Calculated properties

* bare amorphous InGaZnO4, one impact of a neutral 15 eV Ar atom, projectile launched perpendicular to the surface, aimed to miss oxygen 2.0 Å deep by 0.86 Å and zinc 2.0 Å deep by 1.02 Å, 0 K substrate, depths taken from the highest host atom, negative above it: r²SCAN molecular dynamics (remark: one trajectory, not a mean; a learned potential made the glass) instantaneous penetration depth of the projectile at 64.7 fs 0.44 Å, instantaneous penetration depth of the projectile at 82.7 fs -0.21 Å, instantaneous penetration depth of the projectile at 100.7 fs -0.90 Å, instantaneous penetration depth of the projectile at 118.7 fs -1.59 Å, instantaneous penetration depth of the projectile at 136.7 fs -2.28 Å
* cubic platinum dialuminide in Fm-3m, V_Pt–Cl complex, chlorine with 8 Al in its first coordination shell: RPBE on rescaled r²SCAN geometries (remark: not checked against measurements; the lowest interstitial has a host atom off its site, which may take a high barrier to reach; in the undisturbed crystal it would dissolve less, bind to vacancies much more strongly and perhaps move faster) vacancy trapping energy of interstitial chlorine neglecting zero-point energy (positive when trapping is favorable) 2.07 eV, zero-point-corrected vacancy binding energy E_bind of interstitial Cl (ZPE from r2SCAN, positive when binding is favorable) 2.08 eV
* ordered Hf0.5Zr0.5O2 in P2_1, substitutional Ce impurity at the Zr site (CeZr), alloy with an ordered atomic arrangement: HSE nearest-neighbour distance d_NN of Ce (neighbour: O), charge 0 2.10 Å, cerium displacement from the lattice site in the 0 charge state 0.09 Å, nearest-neighbour distance d_NN of Ce (neighbour: O), charge -1 2.21 Å, cerium displacement from the lattice site in the -1 charge state 0.11 Å
* gaseous Rh(acac)Cl2, acac: acetylacetonate: ωB97M-V//ωB97X-D3(BJ) singlet energy relative to the triplet 1.0 kJ mol⁻¹
* RhCl(PF3)2* → Rh(PF3)2* + Cl* on Rh(211) precovered with 7.9 O/nm², surface cell area 1.78 nm²: harmonic transition-state theory on optB88-vdW//rev-vdW-DF2 (remark: the same calculation in rev-vdW-DF2 missed its lab check on clean surfaces' barriers; the surface itself rearranges; the layer rearranges into a higher form than its reference, and a lower one may exist; it may split as it lands; the barrier may be far too high, as the path may not begin at the reactant's lowest pose; the saddle has no imaginary mode on a rigid slab; may be too fast, as any rise to the separated fragments isn't counted) log10 of the forward rate coefficient in s⁻¹ at 200 °C 6.4, log10 of the forward rate coefficient in s⁻¹ at 300 °C 7.5, log10 of the forward rate coefficient in s⁻¹ at 400 °C 8.3
* gas-phase reaction Al(N(CH3)2)3 + O → Al(CH3NCH2)(N(CH3)2)2 + OH: ωB97X-D3(BJ) length of the reacting C–H bond in the first reactant 1.11 Å, Mayer bond order (MBO) of the reactive C–H bond in the first reactant 0.95, Al Hirshfeld charge (first reactant) 0.58 e, partial charge on the reacting carbon atom of the first reactant (Hirshfeld) -0.07 e
* reaction Mo(C6H6)2(g) + 3 SiH2Cl2(g) → MoSi2(s) + 2 C6H6(g) + SiCl2(g) + H2(g) + 4 HCl(g): optB88-vdW//rev-vdW-DF2 (remark: this method missed its lab check, putting depositions too far uphill) reaction energy without zero-point or thermal corrections 1.73 eV, free energy of reaction, ΔG_r, at 200 °C and a partial pressure of 1 bar for each gas -0.89 eV, free energy of reaction, ΔG_r, at 300 °C and a partial pressure of 1 bar for each gas -1.40 eV, free energy of reaction, ΔG_r, at 400 °C and a partial pressure of 1 bar for each gas -1.92 eV
* reaction HCOOH* → HCO* + OH* on Ru(0001) precovered with 1.3 chd per nm², 1.59 nm² cell, chd: 1,3-cyclohexadiene: rev-vdW-DF2 (remark: the search may have missed a lower arrangement of the layer) transition-state C–O bond length for the bond being broken 1.94 Å, TS imaginary mode frequency with a frozen slab (absolute value) 276 1/cm, Bader charge on the adsorbate in the transition state (net) -0.80 e, zero-point energy correction to the forward activation energy -0.05 eV
* alpha-aluminum(III) oxide, Y–Hf defect pair (YAl–HfAl), charge 0, spin 1/2, about C3 symmetry, nucleus: Hf with 6 O at 2.04 to 2.14 Å, part of the defect and with the most spin: DD-PBE0 on HSE06 geometries site spin magnetisation (Voronoi-cell integration) 0.535 electrons
* A-lanthanum sesquioxide, H–Y defect pair (H_i–Y_La), charge -1, Cs symmetry, atom: the defect's H, with 6 O and 6 La as neighbours: r²SCAN ω_E (stiffest axis, all other atoms clamped) 986 1/cm, middle principal Einstein frequency of the atom with the rest of the lattice held fixed 943 1/cm, lowest principal Einstein frequency of the atom with the rest of the lattice held fixed 703 1/cm
* CdSe in P63mc, Ag on Cd's site at the I2 stacking fault on (0001), charge -1, relative to its site in the bulk on the polar fault's lower-energy side: PBEsol on rescaled r²SCAN geometries (VASP) (remark: not checked against measurements; uncertain by about 0.01 eV from the potential step across the fault) E_seg (cubic stacking, 0.4 Å from the fault midplane toward the cation face) 0.010 eV, segregation energy E_seg (negative if favorable) in locally cubic stacking, 3.1 Å from the fault center on the anion-face side 0.038 eV, E_seg (hexagonal stacking, 4.0 Å from the fault midplane toward the cation face) -0.003 eV
* cubic zirconium(III) nitride in Fm-3m, vacancy-assisted Be migration, substitutional on the N site, paired with V_N: RPBE on r²SCAN geometries (remark: not checked against measurements; activation energies built on it missed their lab check) migration barrier in all three dimensions 3.22 eV, maximum saddle-point energy of the dopant-moving jumps, with the lowest dopant–vacancy pair as zero 3.22 eV
* β-Si3N4(0001) covered with NH2 (6.0 nm⁻²) and NH (6.0 nm⁻²), band of the N-H stretch of NH bonded to two Si (one mode per cell) at the reacting site before the step N-HfCl(NH2)2* + NH3 → N-Hf(NH2)3* + HCl (earlier: HfCl4 binds at N-H and loses Cl as HCl, then NH3 replaces the grafted group's Cl with NH2, releasing HCl (twice)), cell area 1.5 nm²: GGA-PBEsol (remark: not checked against measurements) out-of-plane IR intensity per cell 22 km/mol
* non-crystalline In–Ga–Zn oxide with [In]:[Ga]:[Zn] = 1:2:1, O atom (bonded to 1 In, 1 Ga and 1 Zn at 1.85 to 2.06 Å), quenched structure 8, no defects: HSE06 on r²SCAN geometries (remark: such values missed their lab check; a learned potential made the glass) nuclear quadrupole coupling constant C_Q of ¹⁷O 4.71 MHz
* amorphous In-Ga-O with In:Ga = 1:2, O atom (bonded to 3 Ga; 3.36 Å from the defect) at an O vacancy holding one H (charge +1; as H on metal; the missing O was bonded to 3 In and 1 Ga; nearest metals Ga at 1.9 Å, In at 2.1 Å, In at 2.3 Å, In at 2.7 Å and In at 3.6 Å): HSE06 on r²SCAN geometries (remark: such values missed their lab check; a learned potential made the glass) nuclear quadrupole coupling constant C_Q of ¹⁷O 4.94 MHz
* reaction Cu(iPr-amd)* + H* → Cu* + HiPr-amd* on Al/Cu-terminated η2-CuAl(001) (axes b < c < a), HiPr-amd: N,N'-diisopropylacetamidine, iPr-amd: N,N'-diisopropylacetamidinate: harmonic transition-state theory on optB88-vdW//rev-vdW-DF2 (remark: the same calculation in rev-vdW-DF2 missed its lab check on barriers) log10 of the forward rate constant in s⁻¹ at 200 °C, per site at unit coverages -2.6, log10 of the forward rate constant in s⁻¹ at 300 °C, per site at unit coverages 0.1, log10 of the forward rate constant in s⁻¹ at 400 °C, per site at unit coverages 2.0, log₁₀(k_−1/s⁻¹), reverse step, per site with θ = 1 for each reacting adsorbate, T = 300 °C 3.5
* additional F atom in a-Ta36Si14N50, one cell, deepest site, nearby atoms: Ta 2.14 Å, Ta 2.21 Å, N 2.57 Å, ZPE omitted: r²SCAN (remark: not checked against measurements; a most stable site has a host atom moved to another place, and a lower one may have been missed; a learned potential made the glass) lowest site solution energy per atom referenced to gaseous F2 -4.27 eV
* amorphous Ga-Zn oxide (Ga:Zn = 2:1), O atom (bonded to 3 Ga at 1.81 to 1.97 Å), defect-free, quenched sample 8: r²SCAN (remark: such values missed their lab check; a learned potential made the glass) nuclear quadrupole coupling constant C_Q of ¹⁷O 4.71 MHz, quadrupole asymmetry parameter η 0.45
* zinc blende aluminium arsenide in F-43m, H–C defect pair (H_i–C_As), charge -2, C2v symmetry, atom: the defect's C, with 4 Al as neighbours: r²SCAN on-site IFC along the stiffest principal axis (rest of the lattice fixed) 19.0 eV/Å², second-largest eigenvalue of the single-atom Hessian (all other atoms frozen) 17.0 eV/Å², self-force constant along the softest principal axis with the rest of the lattice frozen 10.8 eV/Å²
* loss of one H atom from adsorbed CH3NH2 to the surface, forming CH2NH2* and H*, on Al-terminated Ni2Al3(10-11): harmonic transition-state theory on r²SCAN+rVV10//rev-vdW-DF2 (remark: the same calculation in rev-vdW-DF2 missed its lab check on barriers) log10 of the forward rate coefficient in s⁻¹ at 200 °C -1.0, log10 of the forward rate coefficient in s⁻¹ at 300 °C 1.2, log10 of the forward rate coefficient in s⁻¹ at 400 °C 2.8, log₁₀(k_−1/s⁻¹), reverse step, per site with θ = 1 for each reacting adsorbate, T = 300 °C -3.6, log10 of the reaction probability per gas-surface collision at 300 °C -3.6
* non-crystalline In–Ga–Zn oxide with [In]:[Ga]:[Zn] = 2:1:3, Zn atom (bonded to 4 O; 3.99 Å from the defect) at an O vacancy holding one H (charge -1; as H on metal; the missing O was bonded to 1 In and 2 Zn; nearest metals Zn at 1.2 Å, In at 1.8 Å, Zn at 2.0 Å, Zn at 3.2 Å and Zn at 3.3 Å): r²SCAN (remark: such values missed their lab check; a learned potential made the glass; it may ionize in a larger cell; metals trap two of the electrons, and in HSE06 such forms are almost never as stable as charge +1) ⁶⁷Zn quadrupolar coupling constant C_Q 30.9 MHz, quadrupole asymmetry parameter η 0.30
* hexagonal AlNTi2 in P6_3/mmc, vacancy-assisted Mg migration, substitutional on the Al site, paired with V_Al: optB86b-vdW on r²SCAN geometries (remark: the same calculation in r2SCAN missed its lab check; diffusion in real samples may be far faster) E_a for diffusion, equilibrium c_v, vs. bulk Al 3.92 eV
* 4H-carborundum, Be–B defect pair (BeSi–BSi), 4H polytype, charge 0, spin 1/2, on the hexagonal site of Si and the hexagonal site of Si, about C1 symmetry, nucleus: C with 4 Si at 1.89 to 1.93 Å, 3.06 Å from the atom with the most spin: HSE (remark: the cell is far too small for this state) ¹³C isotropic hyperfine parameter a_iso 3.08 MHz, b(¹³C) (where A∥ = a + 2b) 3.63 MHz, site spin magnetisation (Voronoi-cell integration) 0.032 electrons, N_s↑ − N_s↓ in the atom's PAW sphere 0.001 electrons, integrated p spin density inside the atomic PAW sphere 0.020 electrons
* gas-phase abstraction Rh(acac)3 + CH3 → Rh(CH3C(O)CHC(CH2)O)(acac)2 + CH4, acac: acetylacetonate: transition-state theory with Eckart tunneling on PW6B95-D3(BJ)//ωB97X-D3(BJ) (remark: not checked against measurements) log10 k at 100 °C (high-pressure limit, k in cm³ molecule⁻¹ s⁻¹) -16.4, log10 k at 200 °C (high-pressure limit, k in cm³ molecule⁻¹ s⁻¹) -15.8, log10 k at 300 °C (high-pressure limit, k in cm³ molecule⁻¹ s⁻¹) -15.3, log10 k at 400 °C (high-pressure limit, k in cm³ molecule⁻¹ s⁻¹) -14.9